First-principles data

compound & symmetry & case & method & result \\
\hline
PdSe2O5 & C2/c & -2% biaxial strain in the (010) plane & DFT-LDA & E$_{strained}$ − E$_{unstrained}$ 3.055 meV atom⁻¹; average in-plane normal stress (+ tensile, − compressive) -2.077 GPa \\
tetragonal TiZrSr$_2$O$_6$ & I4/m & +1% strain applied along the [001] axis & rigid-ion Morse (force field) & E$_{strained}$ − E$_{unstrained}$ 0.844 meV atom⁻¹; uniaxial tensile stress (negative in compression) 2.032 GPa \\
cubic TlCsF$_3$ & Fm$\bar{3}$m & +1% (001) biaxial strain & PET-MAD-S 1.6 (machine-learned potential) & E$_{strained}$ − E$_{unstrained}$ 1.004 meV atom⁻¹; average in-plane normal stress (+ tensile, − compressive) 0.730 GPa \\
orthorhombic CuAgO & Cmme & +2.4% strain applied along the [001] axis & GGA-PBE & E$_{strained}$ − E$_{unstrained}$ -0.067 meV atom⁻¹ \\
ZrTiO4 & Cmmm & +3% shear strain between [100] and [010] & AM05+U & E$_{strained}$ − E$_{unstrained}$ 1.383 meV atom⁻¹; shear component of the stress tensor 1.274 GPa \\
YNi2B2C & I4/mmm & +3% biaxial strain in the (110) plane, other dimensions held & MACE-MPA-0 (machine-learned potential) & E$_{strained}$ − E$_{unstrained}$ 23.66 meV atom⁻¹; average in-plane normal stress (+ tensile, − compressive) 10.64 GPa \\
1T-SnS$_2$ & - & -2.4% (0001) biaxial strain & PBE+D3(BJ) & E$_{strained}$ − E$_{unstrained}$ 12.87 meV atom⁻¹; average in-plane normal stress (+ tensile, − compressive) -3.911 GPa \\
monoclinic AlCuNi & Cm & -2.4% strain applied along the [001] axis & MACE-MPA-0 (machine-learned potential) & E$_{strained}$ − E$_{unstrained}$ 2.576 meV atom⁻¹; uniaxial tensile stress (negative in compression) -3.012 GPa \\